| formula | theory | result |
|---|---|---|
| Ba4As2O(101) grown on Sr3P2O8(0001) | r2SCAN+rVV10 | separation work 0.89 J/m²; minimum distance across the interface d_min 2.74 Å |
| junction between SrTiO3 and NaNbO3 on KTaO3(001) | a dielectric-dependent hybrid + SOC | valence band offset E_v(SrTiO3) − E_v(NaNbO3) 0.118 eV; calculated band gap of SrTiO3 3.371 eV; calculated band gap of NaNbO3 3.147 eV |